DFT results

crystal	system	method	remark	result
a-In-Ga-O (cation ratio In:Ga = 1:1)	In atom (bonded to 5 O; 3.27 Å from the defect) at interstitial H (charge -1; as H on metal; nearest metals Ga at 1.5 Å, Ga at 1.7 Å, Ga at 2.9 Å, In at 3.0 Å and In at 3.3 Å)	HSE06 on r²SCAN geometries	such values missed their lab check, which had only other elements; a learned potential made the glass; usually not the lowest form at this charge; the sign means little, as η is near 1	¹¹⁵In NMR quadrupolar coupling parameter C_Q -208 MHz
amorphous mixed oxide of indium, gallium and zinc in the atomic proportions 5:1:6	In atom (bonded to 6 O; 2.82 Å from the defect) at interstitial H (charge +1; as a hydroxyl; nearest metals Zn at 2.2 Å, In at 2.5 Å, Zn at 2.5 Å, In at 2.5 Å and In at 2.6 Å)	r2SCAN meta-GGA	such values missed their lab check, which had only other elements; a learned potential made the glass	¹¹⁵In NMR quadrupolar coupling parameter C_Q -121 MHz; asymmetry parameter of the nuclear quadrupole interaction 0.45